With DFT-r2SCAN, we obtain for the neutral H interstitial in orthorhombic distrontium silicide (24-atom cell, Sr-rich) an E_form of 0.3 eV.
Calculations on a neutral Ga monovacancy (site 3 of 4) in As4Ga4HgS (Cm) (30-atom cell, from the pure elements) with DFT (LDA) (remark: doubtful: it includes the strain energy of another functional's geometry) yield an E_form of 3.5 eV.
Calculations on the (11-20) surface of ordered In0.75Al0.25As0.5Sb0.5 (P3m1) (10.9 Å film) with HISS+SOC yield a computed minimum direct band gap of 1.434 eV.
With DFT-PBEsol, we obtain for a film, in (100) orientation, of AgBS2 (about 13 Å thick (on the ordered crystal's own axes), with Se for the outermost S) a VBM depth below vacuum of 5.5 eV.
With optB86b-vdW, we obtain for a sheet of HfZrNbS6 (P312) (1 layer) (remark: doubtful: it includes the strain energy of another functional's geometry) a formation energy from the elements of -1.4 eV/atom.
Calculations on Cu3AsS2Se2 (C2) with DFT-r2SCAN yield a cell parameter a of 12.01 Å, a b of 5.402 Å and a c lattice constant of 5.420 Å.
With SevenNet-0 (machine-learned potential), we obtain for Li5O4Ru (C2/m) a formation energy from the elements of -1.6 eV/atom.
Calculations on a Na atom occupying an In lattice site in zinc-blende indium arsenide (1 in 16) with DFT-PBEsol (remark: doubtful: the moment doesn't fit the electron count, so bands are partly filled on this k-mesh) yield a computed energy of the lowest unoccupied state relative to the highest occupied state of 0.000 eV.
With DFT-r2SCAN, we obtain for the (11-20) surface of AgCu2Sr (R3m) (8.6 Å film) a workfunction of 3.5 eV.
With DFT-HSE06, we obtain for a neutral Se vacancy (next to 4 Mg) in BaMg2MnSe4 (P21/m) (32-atom cell, from the pure elements) (remark: doubtful: it includes the strain energy of another functional's geometry) an E_form of 4.7 eV.
With DFT-HSE06, we obtain for a Zr atom occupying an Y lattice site (site 1 of 2) in As5PY6 (C2/m) (1 in 18) a ΔE_sub of 1.0 eV.
Calculations on the (1 1 0) surface of Cu2NbZr3 (P4/mmm) (9.3 Å film) with HSE12s (remark: doubtful: it includes the strain energy of another functional's geometry) yield a specific surface energy of 1.7 J m⁻².
Calculations on the (1 0 0) surface of LaPdSn2 (Cmcm) (11.2 Å film) with DFT-PBEsol yield a computed band gap Eg of 0.0 eV.
Calculations on a Zn atom occupying a Ge lattice site in GeHfTa (I4/mmm) (1 in 10) with DFT-PBEsol yield a density of states N(E) averaged over approximately EF ± 0.4 eV of 0.550 states/eV per atom.
Calculations on BaBiClSr (Cm) with DFT-r2SCAN yield a density ρ of 5.068 g/cc, a mean nearest-neighbour distance of 3.349 Å and a mean separation ⟨d⟩ between bismuth and its 6 closest neighbors of 3.369 Å.
With DFT-r2SCAN, we obtain for the (010) surface of Ca2Pt2In (C2/c) (5.6 Å film) a specific surface energy of 0.9 J m⁻².